Calculated properties

| Compound | Symmetry | System | Functional | Work function φ [eV] |
|---|---|---|---|---|
| Cu3AsO4 (1 1 0) surface | P-43m | CuAsO2 termination above O | r2SCAN | 4.81 |
| Sc4Mg3Ni | P4/mmm | (100) surface, ending in Mg3Ni over 4 Sc | r2SCAN | 3.78 |
| Sr5Pd2In | I4/mcm | (001) surface, ending in 2 Sr over SrPd2 | r2SCAN | 2.68 |
| Ni2Pt (0 0 1) surface | C2/m | half a layer of Ni termination above Pt | r2SCAN | 4.81 |
| Sc5Ir4Si10 (1 0 0) surface | P4/mbm | Si termination above Ir and ScSi2 | r2SCAN | 4.68 |
| HoCd2 (0001) surface | P6/mmm | half a layer of Ho termination above 2 Cd | r2SCAN | 2.87 |
| CoPt7 | Fm-3m | (111) surface, ending in CoPt3 over 4 Pt | r2SCAN | 5.49 |
| ScRhGa2 (0 1 0) surface | Cmcm | Sc termination above 2 Ga | r2SCAN | 3.51 |
| Ba2BiInO6 (1 1 1) surface | Fm-3m | half a layer of Bi termination above BaO3 | r2SCAN | 4.68 |
| C15b HfNi5 (1 1 1) surface | - | Ni termination above Ni and Hf | r2SCAN | 4.71 |
| ZrV6P4 (20-21) surface | P-6m2 | P termination above 2 P | r2SCAN | 4.44 |
| La3Mg2Au3Sn (0 1 0) surface | Amm2 | half a layer of Mg termination above Au | r2SCAN | 3.38 |
| Hf8C4N | R-3m | (01-12) surface, ending in Hf4C2N over Hf4C2 | r2SCAN | 3.51 |
| Nb5Mn4P4 (1 2 1) surface | I4/m | Mn termination above P and Mn | r2SCAN | 3.75 |
| C40 tantalum digermanide (10-10) surface | - | 2 Ge termination above Ge | r2SCAN | 4.69 |
| Ca3Ir4Ge4 (1 1 0) surface | I-43m | Ir termination above Ge | r2SCAN | 3.98 |
| AlTi7N8 (1 0 0) surface | Fm-3m | Ti4N4 termination above AlTi3N4 | r2SCAN | 2.64 |
| CaGa4 (1 0 1) surface | I4/mmm | half a layer of Ca termination above Ga | r2SCAN | 3.28 |
| Fe5B3 (1 1 0) surface | I4/mcm | half a layer of B termination above 2 Fe | r2SCAN | 4.37 |
| Eu2In | Pnma | (100) surface, ending in Eu over In | r2SCAN | 2.75 |
| RuPdAl2 (0 0 1) surface | P4/mmm | half a layer of Pd termination above Al | r2SCAN | 3.78 |
| LaPdGa | Pnma | (100) surface, ending in La over Ga | r2SCAN | 2.45 |
| WMnIr6 (0 0 1) surface | P4/mmm | WMnIr2 termination above 4 Ir | r2SCAN | 5.01 |
| Li5In4 | P-3m1 | (10-10) surface, ending in Li2In over LiIn2 | r2SCAN | 3.45 |
| Ti3Te4 (3 1 -3) surface | C2/m | 2 Te (out of TiTe4) termination above Ti | r2SCAN+rVV10 | 4.52 |
| VMnNiPt (1 0 0) surface | Pmmm | VPt termination above MnNi | r2SCAN | 4.48 |
| Cr5Al8 (10-11) surface | R3m | Al termination above Al and 2 Cr | r2SCAN | 4.49 |
| D019 MoCo3 (10-11) surface | - | 2 Co termination above MoCo | r2SCAN | 4.62 |
| Sr2ZnRuO6 | C2/m | (001) surface, ending in O over Sr | r2SCAN | 4.44 |
| Sc5S7 (0 0 1) surface | C2/m | S termination above Sc | r2SCAN | 3.74 |
| MgTiCo4 | F-43m | (100) surface, ending in half a plane of Mg over 2 Co | r2SCAN | 3.91 |
| URhIn | P-62m | (11-21) surface, ending in half a plane of RhIn over 2 Rh | r2SCAN | 3.73 |